First-principles data

Within DFT-PBEsol, rock-salt TlCl [Fm-3m] (+2% biaxial strain in the (110) plane, other dimensions held) is found to have a ΔE vs. the undeformed cell of 3.482 meV per atom and an average in-plane normal stress (+ tensile, − compressive) of 0.928 GPa. Be3CdHg3S7 [R3m] (+1% uniaxial deformation along [0001], cell otherwise fixed) was studied in DFT-PBEsol, where its ΔE vs. the undeformed cell equals 0.931 meV per atom and its uniaxial tensile stress (negative in compression) equals 1.605 GPa. Nb2O5 [C2/m] (+1.5% shear strain between [001] and [010]) was studied in DFT-PBEsol, where its ΔE vs. the undeformed cell equals 0.230 meV per atom and its σ_shear equals 0.278 GPa. HfVMo2N4 [P3m1] (ε_biax = +1% in the (0001) plane) was studied in SevenNet-0 (machine-learned potential), where its ΔE vs. the undeformed cell equals 3.154 meV per atom and its average in-plane normal stress (+ tensile, − compressive) equals 4.821 GPa. Ba3Tb2O5Cl2 [I4/mmm] (ε_biax = -1.2% in the (110) plane) was studied in SevenNet-l3i5 (machine-learned potential), where its ΔE vs. the undeformed cell equals 2.460 meV per atom and its average in-plane normal stress (+ tensile, − compressive) equals -1.596 GPa. LaCoO3 [R-3c] (+1% biaxial strain in (0001), no Poisson relaxation) was studied in MS2, where its ΔE vs. the undeformed cell equals 2.661 meV per atom and its average in-plane normal stress (+ tensile, − compressive) equals 4.472 GPa. Within DFT (LDA), HfFe5 [F-43m] (ε_biax = -1% in the (001) plane) is found to have a ΔE vs. the undeformed cell of 2.592 meV per atom and an average in-plane normal stress (+ tensile, − compressive) of -3.196 GPa. Cr2NiAu [P4/mmm] (uniaxial [110] strain of -1.2%) was studied in PET-OMat-S (machine-learned potential), where its ΔE vs. the undeformed cell equals 2.041 meV per atom and its uniaxial tensile stress (negative in compression) equals -4.391 GPa. Ga5Al2P4Sb3 [R3m] (+2.4% biaxial strain in (10-10), no Poisson relaxation) was studied in DFT-r2SCAN, where its ΔE vs. the undeformed cell equals 13.27 meV per atom and its average in-plane normal stress (+ tensile, − compressive) equals 3.615 GPa. Within EAM (force field), PtPd2Cu9 [P4/mmm] (uniaxial [100] strain of -1%) is found to have a ΔE vs. the undeformed cell of 0.171 meV per atom and a uniaxial tensile stress (negative in compression) of -0.453 GPa. Within PET-OMat-S (machine-learned potential), stannite-type Cu2HgSnSe4 (+2% biaxial strain in (001), no Poisson relaxation) is found to have a ΔE vs. the undeformed cell of 6.916 meV per atom and an average in-plane normal stress (+ tensile, − compressive) of 2.074 GPa. Within DFT-r2SCAN, Pb8S5SeTe2 [P2/m] (+3% uniaxial strain along [001]) is found to have a ΔE vs. the undeformed cell of 4.099 meV per atom and a uniaxial tensile stress (negative in compression) of 1.569 GPa.